r2SCAN with semicore states run on amorphous oxide with a metal composition of In:Ga:Zn = 3:1:1, O atom (bonded to 1 In and 2 Ga at 1.84 to 2.19 Å), quenched, defect-free, sample ID 2 (remark: such values missed their lab check; a learned potential made the glass) finished: ¹⁷O quadrupole coupling constant (C_Q) = 3.75 MHz